Computed values

compound	symmetry	case	method	remark	result	experiment
Sr5Ag3	Fmmm	neutral Sr interstitial, 32-atom cell	r2SCAN+D3(BJ)	-	electronic density of states near the Fermi level (within about 0.4 eV) 0.707 states/eV per atom	-
(111)-oriented cubic Pt3Rh surface	Pm-3m	6.7 Å slab	r2SCAN+SOC	doubtful: it includes the strain energy of another functional's geometry	γ_surf 1.85 J/m2	-
(110)-oriented monoclinic Co2La6N surface	C2/m	3.7 Å slab	HSE06	-	work function 2.27 eV	-
monoclinic AsBrS	P21/m	two-dimensional structure, 1L nanosheet	rVV10	-	computed energy gap 1.50 eV	bulk AsBrS (phase not stated): optical gap 2.67 eV (absorption edge)
(010)-oriented monoclinic ordered Mg0.5Cd0.5S0.75Se0.25 surface	Cm	6.2 Å slab	TASK	-	CBM depth below vacuum 2.26 eV	-
orthorhombic ordered SrSi0.25Ge0.75	Pmm2	Zn_Ge (site 3 of 3), 1/12 substitution	PET-OMat-S (machine-learned potential)	-	energy of substitution 0.88 eV	-
monoclinic O8P2W	C2/m	As_P (site 1 of 2), 25% As doping	MGGAC	-	computed widest band gap in the vicinity of the Fermi level 2.728 eV; computed highest occupied to lowest unoccupied eigenvalue gap 2.728 eV	-
hexagonal MnPd3	P63/mmc	neutral Pd_Mn, 24-atom cell, Pd-rich growth conditions	r2SCAN	-	E_form -0.14 eV	-
tetragonal B2PbSe4	I422	Sb_Se, 1/16 substitution	SevenNet-0 (machine-learned potential)	-	energy of substitution 1.23 eV	-
(11-20)-oriented rhombohedral GeSc2Te surface	R3m	9.9 Å slab	r2SCAN	-	work function 3.96 eV	-
NaCl-type AsU	-	Zn_As, 1/16 substitution	PBEsol	doubtful	total spin magnetic moment of the cell 35.39 μB	-
tetragonal Au4HfMn	P4/mmm	W_Hf, 1/4 substitution	PBEsol	-	electronic density of states near the Fermi level (within about 0.4 eV) 0.435 states/eV per atom; electron spin polarization in an energy window around EF 13.49 %; total spin magnetic moment of the cell 16.97 μB; largest atomic spin magnetic moment 4.002 μB	-
TaIr5	Cmmm	neutral Ir vacancy (site 2 of 3), 36-atom cell, Ta-rich	HSE06	doubtful: it includes the strain energy of another functional's geometry	E_form 2.15 eV	-
orthorhombic MgNi5P2	Immm	-	LDA	-	electronic density of states near the Fermi level (within about 0.4 eV) 0.567 states/eV per atom	-
NbSe4Zr	-	two-dimensional structure	r2SCAN	-	work function 5.14 eV	-
orthorhombic CoCu6Ni2Ru5	Amm2	-	PBEsol	-	mean atomic volume 12.0 Å3/atom	-
(001)-oriented monoclinic CoHf2Ni6 surface	C2/m	5.9 Å slab	r2SCAN	-	avg. NN distance rNN 2.454 Å; slab thickness d between the centres of the outermost atoms 4.053 Å; minimum distance between any two atoms 2.322 Å	-
(10-10)-oriented hexagonal Ga3In2NiY3 surface	P-62m	6.1 Å slab	BEEF-vdW	doubtful: it includes the strain energy of another functional's geometry	γ_surf 0.91 J/m2	-
rhombohedral C4MoTi2Zr	R3m	neutral v_C (next to 3 Mo and 3 Zr), 32 atoms per supercell	r2SCAN	doubtful: the average over energy may be far from the value at the Fermi level itself, and can even change the other way	electronic density of states near the Fermi level (within about 0.4 eV) 0.269 states/eV per atom	-
cubic BeCd3Se4	P-43m	Tl_Cd, 1/12 substitution	r2SCAN	-	total spin magnetic moment of the cell 0.926 μB; largest atomic spin magnetic moment 0.176 μB	-
orthorhombic PtSiTi	Pnma	Al_Pt, 1/8 substitution	PBEsol	-	computed highest occupied to lowest unoccupied eigenvalue gap 0.000 eV	-
Br6NaRb2Rh	-	(10-10)-oriented film, film thickness ~13 Å, plane indexed on the ordered lattice, Cs replacing the outermost Rb atoms	PBEsol	-	ionization energy 5.04 eV	-
B2 ScZn	Pm-3m	-	OFR2	-	computed energy gap 0.00 eV	-
trigonal Ga3Ge2NiSc3	P31m	-	LDA	-	electronic density of states near the Fermi level (within about 0.4 eV) 0.489 states/eV per atom	-
monoclinic Ga4In2S3Se2Te	Cm	-	rev-vdW-DF2	-	electron effective mass 0.21 m₀	-
(100)-oriented tetragonal Cu2Hf2Pd surface	P4/mbm	10.2 Å slab	HSE06	-	computed energy gap 0.00 eV	-
(010)-oriented monoclinic Ir5Mo surface	C2/m	3.8 Å slab	PBEsol	-	γ_surf 3.38 J/m2	-
orthorhombic O3SiZn	Ibam	Sb_Si, 1/8 substitution	r2SCAN	-	energy of substitution 6.16 eV	-
tetragonal GeSb2Ti5	I4/mcm	-	PBEsol	-	frequency of the lowest Γ-point optical mode (negative values denote imaginary frequencies) 73.70 cm^-1	-
CaIMgSb	-	Ag_Ca in a sheet, 1/8 substitution	PBEsol	doubtful: the moment doesn't fit the electron count, so bands are partly filled on this k-mesh	total spin magnetic moment of the cell 0.553 μB; largest atomic spin magnetic moment 0.053 μB	-
(101)-oriented tetragonal PtRu4Sc5 surface	P4/mmm	12.5 Å slab	HSEsol	doubtful: it includes the strain energy of another functional's geometry	γ_surf 2.49 J/m2	-
tetragonal As5BGa2In2	I-4m2	Si_B, 1/5 substitution	GAM	-	computed widest band gap in the vicinity of the Fermi level 0.367 eV; computed highest occupied to lowest unoccupied eigenvalue gap 0.000 eV	-